First-principles data

WMoRu₅Co [Amm2, no. 38], Ga_Co, 1 in 4
functional: PET-OMat-S (machine-learned potential)
substitution energy: -0.2 eV

TaMoN [P4/nmm, no. 129], Ag_Ta, 1 in 8
functional: r2SCAN+SOC
substitution energy: 4.1 eV

SrLaAuIn [F-43m], Lu substituting for La, 1 in 8
functional: HSE06
substitution energy: 0.4 eV

YRuPdSi₂ [I4̄m2, no. 119], Ga_Si, 1 in 10
functional: HSE06
substitution energy: 0.6 eV

RbK₂TlCl₄ [P2/m, no. 10], S_Cl (next to 3 K, 1 Rb and 2 Tl), 1 in 16
functional: r2SCAN
substitution energy: 3.1 eV

Ta3Al [Pm-3n], Nb substituting for Ta, 1 in 24
functional: HSE06
substitution energy: -0.2 eV

Pd₂Au₃Cu [C2/m, no. 12], Cd_Pd (site 1 of 3), 1 in 12
functional: PBEsol
substitution energy: -0.7 eV

Mn3N2 [I4/mmm], Ca substituting for Mn (5-fold site), 1 in 24
functional: r2SCAN
remark: doubtful: it includes the strain energy of another functional's geometry
substitution energy: -0.3 eV

K₂ScBiTe₄ [P2/m, no. 10], As_Te (next to 2 Bi, 3 K and 1 Sc), 1 in 16
functional: PBEsol
substitution energy: 1.5 eV

Na5InO4 [Pmmn], S substituting for O (site 1 of 2), 1 in 16
functional: HSE06
remark: doubtful: it includes the strain energy of another functional's geometry
substitution energy: 1.3 eV

Sn₃Ge₇Si₂ [Cm, no. 8], Al_Ge (site 3 of 7), 1 in 21
functional: optB88-vdW
remark: doubtful: it includes the strain energy of another functional's geometry
substitution energy: -0.1 eV

Ta₃Al₂C [P4₁32, no. 213], Si_Al, 1 in 8
functional: PBEsol
remark: doubtful
substitution energy: 0.1 eV

K2PbO2 [P-1], F substituting for O (site 1 of 4), 1 in 16
functional: PBEsol
substitution energy: -1.0 eV

beta-PbO, Si_Pb, 1 in 16
functional: rev-vdW-DF2
remark: doubtful: it includes the strain energy of another functional's geometry
substitution energy: -0.9 eV

ordered Sn₀.₁₈₇₅Ge₀.₈₁₂₅ [Cm, no. 8], Ga_Sn (site 1 of 3), 1 in 6
functional: MACE-MPA-0 (machine-learned potential)
substitution energy: -0.2 eV

Sr₂RuPt₃Ge₄ [P4̄m2, no. 115], Au_Pt (4-fold site), 1 in 9
functional: SOGGA11
substitution energy: 1.0 eV